An As_Sb center in trigonal Mg₂EuSb₂ in P3̄m1, trigonal (16.7% As) was studied in HSE06, where its density of states within about 0.4 eV of the Fermi level equals 0.003 states/eV per atom, its net spin moment of the cell equals 21 μB and its largest spin moment on one atom equals 6.990 μB. A neutral Si interstitial in Sn8GeSi7 in P-4 (32-atom cell) was studied in rev-vdW-DF2, where its theoretical gap between filled and empty levels equals 0.000 eV. Within HSE06, the tetragonal NiThSi(110) surface in I4₁md, tetragonal (5.7 Å film) is found to have a theoretical band gap of 0.00 eV. Within PBEsol, a Zn_Al center (next to 3 Ni) in hexagonal Al₆NiCo in P6̄m2, hexagonal (16.7% Zn) is found to have a density of states within about 0.4 eV of the Fermi level of 0.223 states/eV per atom.